crystal, symmetry, theory, remark, result
triclinic ordered Zr0.5Ti0.5O2, P1, DFT-r2SCAN, signs depend on the cell's orientation, electro-optical coefficient r42 -0.39 pm/V; electro-optical coefficient r52 0.25 pm/V; electro-optical coefficient r51 0.24 pm/V; electro-optical coefficient r21 -0.22 pm/V; electro-optical coefficient r63 -0.12 pm/V; electro-optical coefficient r11 -0.01 pm/V
tetragonal Ba4PdP2, I-42d, r2SCAN and r2SCAN+rVV10, signs depend on the cell's orientation, electro-optical coefficient r63 -1.88 pm/V; electro-optical coefficient r41 -0.22 pm/V
monoclinic ordered AgAlSe1.5S0.5, C2, DFT-r2SCAN, signs depend on the cell's orientation, electro-optical coefficient r43 -1.82 pm/V; electro-optical coefficient r12 1.80 pm/V; electro-optical coefficient r61 1.53 pm/V; electro-optical coefficient r32 -1.39 pm/V; electro-optical coefficient r63 -1.33 pm/V; electro-optical coefficient r52 -1.16 pm/V
monoclinic Mg2ZnS3, Cc, DFT-r2SCAN, signs depend on the cell's orientation, electro-optical coefficient r33 0.70 pm/V; electro-optical coefficient r62 0.41 pm/V; electro-optical coefficient r21 0.39 pm/V; electro-optical coefficient r11 -0.38 pm/V; electro-optical coefficient r42 -0.33 pm/V; electro-optical coefficient r23 -0.31 pm/V
tetragonal ScGeSbO6, P4_2nm, DFT-r2SCAN, signs depend on the cell's orientation, electro-optical coefficient r33 0.20 pm/V; electro-optical coefficient r13 -0.18 pm/V; electro-optical coefficient r51 -0.06 pm/V
hexagonal LiBeSb, P6_3mc, DFT-r2SCAN, signs depend on the cell's orientation, electro-optical coefficient r33 3.24 pm/V; electro-optical coefficient r51 0.90 pm/V; electro-optical coefficient r13 0.45 pm/V
monoclinic CaHfGe2O7, C2, DFT-r2SCAN, signs depend on the cell's orientation, electro-optical coefficient r43 -5.34 pm/V; electro-optical coefficient r41 4.10 pm/V; electro-optical coefficient r32 -1.54 pm/V; electro-optical coefficient r61 1.17 pm/V; electro-optical coefficient r52 0.88 pm/V; electro-optical coefficient r22 -0.62 pm/V
MgIn2Te2Se2, C2, r2SCAN and r2SCAN+rVV10, signs depend on the cell's orientation, electro-optical coefficient r12 6.15 pm/V; electro-optical coefficient r61 4.75 pm/V; electro-optical coefficient r43 -4.61 pm/V; electro-optical coefficient r32 -4.21 pm/V; electro-optical coefficient r41 0.84 pm/V; electro-optical coefficient r52 0.63 pm/V
rhombohedral AlNb3(PO4)6, R3, DFT-r2SCAN, signs depend on the cell's orientation, electro-optical coefficient r33 2.06 pm/V; electro-optical coefficient r11 1.26 pm/V; electro-optical coefficient r22 -0.74 pm/V; electro-optical coefficient r13 -0.67 pm/V; electro-optical coefficient r51 -0.22 pm/V; electro-optical coefficient r41 -0.21 pm/V
beta-LiGaO2, -, DFT-r2SCAN, signs depend on the cell's orientation, electro-optical coefficient r33 -1.61 pm/V; electro-optical coefficient r23 0.59 pm/V; electro-optical coefficient r42 0.56 pm/V; electro-optical coefficient r13 0.47 pm/V; electro-optical coefficient r51 0.32 pm/V
tetragonal SiO2, I-42d, DFT-r2SCAN, signs depend on the cell's orientation, electro-optical coefficient r41 -0.52 pm/V; electro-optical coefficient r63 -0.47 pm/V
orthorhombic AlAsS4, I222, r2SCAN and r2SCAN+rVV10, signs depend on the cell's orientation, electro-optical coefficient r41 -2.99 pm/V; electro-optical coefficient r52 -2.42 pm/V; electro-optical coefficient r63 -2.32 pm/V
triclinic ordered Ge0.1875Si0.8125, P1, DFT-r2SCAN, signs depend on the cell's orientation, electro-optical coefficient r33 0.02 pm/V; electro-optical coefficient r22 0.01 pm/V; electro-optical coefficient r61 0.01 pm/V; electro-optical coefficient r12 0.01 pm/V; electro-optical coefficient r51 0.00 pm/V; electro-optical coefficient r43 0.00 pm/V
CaWON2, P1, DFT-r2SCAN, signs depend on the cell's orientation, electro-optical coefficient r22 8.37 pm/V; electro-optical coefficient r42 -8.33 pm/V; electro-optical coefficient r63 -6.74 pm/V; electro-optical coefficient r11 -5.16 pm/V; electro-optical coefficient r32 -5.11 pm/V; electro-optical coefficient r62 -3.41 pm/V
monoclinic GaP3O9, Cc, DFT-r2SCAN, signs depend on the cell's orientation, electro-optical coefficient r13 -0.10 pm/V; electro-optical coefficient r62 0.07 pm/V; electro-optical coefficient r53 -0.05 pm/V; electro-optical coefficient r31 0.05 pm/V
CuAlTe2, I-42d, r2SCAN and r2SCAN+rVV10, signs depend on the cell's orientation, electro-optical coefficient r41 -2.19 pm/V; electro-optical coefficient r63 -2.08 pm/V
orthorhombic BaSrMgSbAs, Cmc2_1, r2SCAN and r2SCAN+rVV10, signs depend on the cell's orientation, electro-optical coefficient r33 -2.31 pm/V; electro-optical coefficient r23 1.47 pm/V; electro-optical coefficient r42 0.93 pm/V; electro-optical coefficient r13 0.38 pm/V; electro-optical coefficient r51 0.22 pm/V
monoclinic Cu2MgSiTeSe3, Cm, DFT-r2SCAN, signs depend on the cell's orientation, electro-optical coefficient r51 -2.84 pm/V; electro-optical coefficient r13 -2.43 pm/V; electro-optical coefficient r42 1.46 pm/V; electro-optical coefficient r23 1.27 pm/V; electro-optical coefficient r53 -1.12 pm/V; electro-optical coefficient r31 -0.95 pm/V
monoclinic Ag2In2GeS6, Cc, DFT-r2SCAN, signs depend on the cell's orientation, electro-optical coefficient r11 -2.49 pm/V; electro-optical coefficient r42 -2.01 pm/V; electro-optical coefficient r53 1.48 pm/V; electro-optical coefficient r31 1.30 pm/V; electro-optical coefficient r23 -1.20 pm/V; electro-optical coefficient r13 -0.99 pm/V
orthorhombic Tb3GaO6, Cmc2_1, DFT-r2SCAN, signs depend on the cell's orientation, electro-optical coefficient r33 1.93 pm/V; electro-optical coefficient r23 -1.06 pm/V; electro-optical coefficient r51 -1.01 pm/V; electro-optical coefficient r13 -0.83 pm/V; electro-optical coefficient r42 -0.69 pm/V
wurtzite CdS, P6_3mc, r2SCAN and r2SCAN+rVV10, signs depend on the cell's orientation, electro-optical coefficient r33 -3.05 pm/V; electro-optical coefficient r13 1.62 pm/V; electro-optical coefficient r51 1.52 pm/V
half-Heusler NbCoSn, -, DFT-r2SCAN, signs depend on the cell's orientation, electro-optical coefficient r41 -1.98 pm/V
LaYZn2As2O2, P4mm, DFT-r2SCAN, signs depend on the cell's orientation, electro-optical coefficient r33 -1.70 pm/V; electro-optical coefficient r13 0.75 pm/V; electro-optical coefficient r51 -0.10 pm/V
CdZnTe2, Cm, r2SCAN and r2SCAN+rVV10, signs depend on the cell's orientation, electro-optical coefficient r11 -4.77 pm/V; electro-optical coefficient r42 4.10 pm/V; electro-optical coefficient r23 3.89 pm/V; electro-optical coefficient r31 2.88 pm/V; electro-optical coefficient r53 2.84 pm/V; electro-optical coefficient r33 -2.38 pm/V
AgGaSeS, Cc, DFT-r2SCAN, signs depend on the cell's orientation, electro-optical coefficient r11 -0.30 pm/V; electro-optical coefficient r21 0.19 pm/V; electro-optical coefficient r62 0.18 pm/V; electro-optical coefficient r33 -0.11 pm/V
CuBe2GaS4, I-42m, DFT-r2SCAN, signs depend on the cell's orientation, electro-optical coefficient r41 -0.39 pm/V; electro-optical coefficient r63 -0.35 pm/V
Ag2GeTeO6, R3, DFT-r2SCAN, signs depend on the cell's orientation, electro-optical coefficient r33 1.10 pm/V; electro-optical coefficient r22 0.35 pm/V; electro-optical coefficient r41 -0.34 pm/V; electro-optical coefficient r51 0.30 pm/V; electro-optical coefficient r11 -0.26 pm/V; electro-optical coefficient r13 -0.23 pm/V
tetragonal BaSe3, P-42_1m, r2SCAN and r2SCAN+rVV10, signs depend on the cell's orientation, electro-optical coefficient r63 1.05 pm/V; electro-optical coefficient r41 0.79 pm/V
monoclinic Ag2CdSiTeSe3, Cm, r2SCAN and r2SCAN+rVV10, signs depend on the cell's orientation, electro-optical coefficient r31 -1.35 pm/V; electro-optical coefficient r33 -0.74 pm/V; electro-optical coefficient r62 -0.63 pm/V; electro-optical coefficient r21 -0.21 pm/V
monoclinic CaSn3S4, Pm, r2SCAN and r2SCAN+rVV10, signs depend on the cell's orientation, electro-optical coefficient r62 -9.65 pm/V; electro-optical coefficient r11 -5.28 pm/V; electro-optical coefficient r53 -4.73 pm/V; electro-optical coefficient r21 -4.05 pm/V; electro-optical coefficient r51 3.70 pm/V; electro-optical coefficient r33 -3.68 pm/V
I-Cu2WS4, I-42m, r2SCAN and r2SCAN+rVV10, signs depend on the cell's orientation, electro-optical coefficient r41 -2.89 pm/V; electro-optical coefficient r63 -1.88 pm/V
rhombohedral ordered Sr3.5Ca0.5PtO6, R32, DFT-r2SCAN, signs depend on the cell's orientation, electro-optical coefficient r11 -0.40 pm/V; electro-optical coefficient r41 0.07 pm/V